Task: estimate the vdW-DF3-opt2 result for Ti2Nb2C3Cl2 [R3m, No. 160].
Answer: density 5.33 g/cm³, energy above competing phases 39 meV/atom and states at Fermi level 0.31 per eV per atom

Q: What does r2SCAN+rVV10 give for DyInI3Br [Pc, No. 7]?
A: The density is 5.07 g/cm³ and the energy above competing phases is 62 meV/atom.

Q: What does DFT (r2SCAN) give for Cs2(NO3)I [Pnma, No. 62]?
A: The density is 3.99 g/cm³, the energy above competing phases is 19 meV/atom and the cohesive energy is 3.53 eV/atom.

Task: estimate the DFT (r2SCAN) result for Mg2AlB6 [P6/mmm, No. 191].
Answer: density 2.84 g/cm³, energy above competing phases -1 meV/atom, cohesive energy 5.09 eV/atom and states at Fermi level 0.15 per eV per atom

Task: estimate the DFT (r2SCAN) result for TaPtGa [Cmcm, No. 63].
Answer: density 15.80 g/cm³, energy above competing phases 200 meV/atom, cohesive energy 5.98 eV/atom and states at Fermi level 0.45 per eV per atom

Q: What does r2SCAN+U give for TiSiO4 [I41/amd]?
A: The density is 3.99 g/cm³ and the energy above competing phases is 118 meV/atom.

Task: estimate the DFT (r2SCAN) result for orthorhombic SrHfO3 [Pnma, No. 62].
Answer: density 7.64 g/cm³, energy above competing phases -49 meV/atom and cohesive energy 6.99 eV/atom
In experiments on it, the density is 7.6 g/cm³ (orthorhombic perovskite).

Q: What does DFT (r2SCAN) give for HfIrSn [F-43m, No. 216]?
A: The density is 12.81 g/cm³, the cohesive energy is 6.38 eV/atom and the states at Fermi level is 1.176 per eV per atom.

Task: estimate the DFT (r2SCAN) result for LaAu2Si2 [I4/mmm, No. 139].
Answer: density 9.98 g/cm³, energy above competing phases -33 meV/atom, cohesive energy 4.72 eV/atom and states at Fermi level 0.26 per eV per atom

Q: What does r2SCAN+rVV10 give for Ga8Bi3Sb5 [P-4]?
A: The density is 6.30 g/cm³, the cohesive energy is 2.99 eV/atom and the states at Fermi level is 0.003 per eV per atom.

Task: estimate the r2SCAN+U result for Fe6O7 [P2_1/c, No. 14].
Answer: density 5.59 g/cm³ and energy above competing phases 59 meV/atom

Task: estimate the DFT (r2SCAN) result for BeAu2SiTe4 [I-4, No. 82].
Answer: density 7.12 g/cm³, energy above competing phases 76 meV/atom and cohesive energy 3.17 eV/atom

Q: What does r2SCAN+rVV10 give for CdTe3 [C2/c]?
A: The density is 6.36 g/cm³ and the cohesive energy is 2.40 eV/atom.

Task: estimate the DFT (r2SCAN) result for ErWB4 [P6/mmm, No. 191].
Answer: density 11.08 g/cm³, energy above competing phases 129 meV/atom and states at Fermi level 0.24 per eV per atom

Task: estimate the DFT (r2SCAN) result for Sn4WO11 [P2_1/c, No. 14].
Answer: density 7.23 g/cm³, energy above competing phases 27 meV/atom and cohesive energy 5.22 eV/atom

Q: What does DFT (r2SCAN) give for GdMnNi4 [F-43m, No. 216]?
A: The density is 9.02 g/cm³, the energy above competing phases is 24 meV/atom, the cohesive energy is 4.60 eV/atom and the states at Fermi level is 0.78 per eV per atom.

Q: What does DFT (r2SCAN) give for Sc4Ru5In [R-3m, No. 166]?
A: The density is 8.15 g/cm³, the energy above competing phases is 32 meV/atom, the cohesive energy is 5.48 eV/atom and the states at Fermi level is 0.64 per eV per atom.

Task: estimate the r2SCAN+rVV10 result for ScOI [Pmmn, No. 59].
Answer: density 4.53 g/cm³ and cohesive energy 5.65 eV/atom

Q: What does r2SCAN+rVV10 give for Ba3ZnTe2S3 [P6_3/m, No. 176]?
A: The density is 5.01 g/cm³, the energy above competing phases is 61 meV/atom and the cohesive energy is 4.25 eV/atom.

Task: estimate the rev-vdW-DF2 result for Ta6Te5 [Cmcm, No. 63].
Answer: density 9.52 g/cm³, energy above competing phases 27 meV/atom and states at Fermi level 0.50 per eV per atom

Task: estimate the DFT (r2SCAN) result for LiLa2O3 [Immm, No. 71].
Answer: density 6.40 g/cm³, energy above competing phases 20 meV/atom, cohesive energy 6.04 eV/atom and states at Fermi level 0.21 per eV per atom

Q: What does DFT (r2SCAN) give for Zn13Sb10 [C2, No. 5]?
A: The density is 6.37 g/cm³, the energy above competing phases is 21 meV/atom and the cohesive energy is 1.98 eV/atom.

Q: What does DFT (r2SCAN) give for LiNb2Pd [P4/nmm]?
A: The density is 7.50 g/cm³, the energy above competing phases is 25 meV/atom and the states at Fermi level is 0.73 per eV per atom.

Q: What does r2SCAN+rVV10 give for AgRh3As2Se6 [P1, No. 1]?
A: The density is 7.65 g/cm³, the energy above competing phases is 54 meV/atom, the cohesive energy is 4.04 eV/atom and the states at Fermi level is 0.26 per eV per atom.

Task: estimate the DFT (r2SCAN) result for Cd3Ga2Si2As2P2S4 [Pc].
Answer: density 4.22 g/cm³, energy above competing phases 20 meV/atom and cohesive energy 3.39 eV/atom

Q: What does r2SCANh give for SrLaNi2O6 [Fm-3m, No. 225]?
A: The density is 6.70 g/cm³ and the energy above competing phases is 76 meV/atom.

Q: What does DFT (r2SCAN) give for Cs2Pt [P63/mmc]?
A: The density is 6.71 g/cm³ and the cohesive energy is 2.43 eV/atom.

Q: What does r2SCAN+rVV10 give for Cd2GaAsS2 [Pmn21]?
A: The density is 4.98 g/cm³, the energy above competing phases is 10 meV/atom and the cohesive energy is 3.14 eV/atom.

Q: What does DFT (r2SCAN) give for BaSrHgSn [F-43m, No. 216]?
A: The density is 6.42 g/cm³, the energy above competing phases is 11 meV/atom and the cohesive energy is 2.63 eV/atom.

Q: What does r2SCAN+rVV10 give for Rb3LiBr4 [P4/nmm]?
A: The density is 3.42 g/cm³, the energy above competing phases is 16 meV/atom and the cohesive energy is 3.17 eV/atom.

Q: What does DFT (r2SCAN) give for CaHgTi2O6 [P42212]?
A: The density is 6.34 g/cm³, the energy above competing phases is 31 meV/atom and the cohesive energy is 5.67 eV/atom.

Task: estimate the DFT (PBEsol) result for CsInSi7Te12 [P1].
Answer: density 3.39 g/cm³ and energy above competing phases 45 meV/atom